Calculated properties

| compound | symmetry | case | functional | remark | E_form [eV] |
|---|---|---|---|---|---|
| In5Ga3P3As5 | Pmm2 | neutral As-on-In antisite (next to 2 As and 2 P), 32-atom cell, from the pure elements | DFT-PBEsol | - | 1.65 |
| In8P5As2Sb | Amm2 | neutral P-on-In antisite (site 4 of 4), 32-atom cell, from the pure elements | r2SCAN+SOC | doubtful: it includes the strain energy of another functional's geometry | 2.55 |
| PtCu6 | R-3m | neutral Pt-on-Cu antisite (site 2 of 3), 28-atom cell, Cu-rich | r2SCAN+SOC | doubtful: it includes the strain energy of another functional's geometry | 0.33 |
| BiMoTi2 | P4/mmm | neutral V(Bi) center, 32-atom supercell, referenced to the pure elements | LAK | doubtful: it includes the strain energy of another functional's geometry | 0.36 |
| CaPd6In6 | C2/m | neutral Ca-on-In antisite (6-fold site), 26-atom cell, from the pure elements | DFT-HSE06 | doubtful: it includes the strain energy of another functional's geometry | 0.34 |
| AlZn4Sr2Ge3 | P-4m2 | neutral B(i) center, 30-atom supercell, referenced to the pure elements | r2SCAN+D3(BJ) | - | 2.13 |
| HgNaCsTe2 | I-4m2 | neutral V(Hg) center, 45-atom supercell, referenced to the pure elements | DFT-PBEsol | - | 1.76 |
| AlInMg3O6 | R3m | neutral V(O) center (site 6 of 6), 33-atom supercell, referenced to the pure elements | DFT-r2SCAN | - | 5.19 |
| Fe2ScBa3O9 | P-3m1 | neutral V(O) center (next to 1 Fe), 30-atom supercell, referenced to the pure elements | OFR2 | doubtful: it includes the strain energy of another functional's geometry | 1.68 |
| CuLaCaSSe2 | Cmcm | neutral V(S) center, 36-atom supercell, referenced to the pure elements | DFT-r2SCAN | - | 4.64 |
| Cr2FeRhN | P4/mmm | neutral Fe vacancy, 30-atom cell, from the pure elements | PET-OMat-S (machine-learned potential) | - | 0.89 |
| AlNb2Zr | P4/mmm | neutral Nb(i) center, 32-atom supercell, referenced to the pure elements | DFT-PBEsol | - | 2.18 |
| AlBN2 | P-4m2 | neutral V(N) center (next to 4 Al), 32-atom supercell, referenced to the pure elements | LAK | doubtful: it includes the strain energy of another functional's geometry | 5.50 |
| Sn5S6Se4 | P3m1 | neutral S vacancy (site 2 of 6), 45-atom cell, from the pure elements | r2SCAN+D3(BJ) | - | 1.76 |
| In9La2Ca | P4/mmm | neutral V(In) center (site 2 of 4), 24-atom supercell, referenced to the pure elements | DFT-HSE06 | doubtful: it includes the strain energy of another functional's geometry | 1.46 |
| ordered WSe1.5Te0.5 | Pmm2 | neutral V(W) center (site 4 of 4), 24-atom supercell, referenced to the pure elements | optB88-vdW | doubtful: it includes the strain energy of another functional's geometry | 3.17 |
| Ag16Ca6N | Im-3m | neutral Ag(i) center, 46-atom supercell, referenced to the pure elements | DFT-HSE06 | doubtful: it includes the strain energy of another functional's geometry | 2.23 |
| BaAg2BSe4 | I-42m | neutral B vacancy, 32-atom cell, from the pure elements | r2SCAN+rVV10 | - | 2.53 |
| HgGeTe | P3m1 | neutral V(Ge) center, 27-atom supercell, referenced to the pure elements | r2SCAN-L | doubtful: it includes the strain energy of another functional's geometry | 0.32 |
| MgCuO2 | Cmme | neutral Cu vacancy, 32-atom cell, from the pure elements | DFT (LDA) | doubtful: it includes the strain energy of another functional's geometry | 1.05 |
| Cr2SrK2O8 | R-3m | neutral V(O) center (2-fold site), 52-atom supercell, referenced to the pure elements | GAM | doubtful: it includes the strain energy of another functional's geometry | 3.21 |
| Ba2Pt6GaGe | R-3m | neutral Ba vacancy, 30-atom cell, from the pure elements | DFT-PBEsol | - | 4.12 |
| Ni12P5 | P-1 | neutral V(P) center (10-fold site), 34-atom supercell, P-rich conditions | DFT-r2SCAN | - | 2.44 |
| WZnSrBaO6 | F-43m | neutral V(Ba) center, 40-atom supercell, referenced to the pure elements | r2SCAN+rVV10 | - | 10.21 |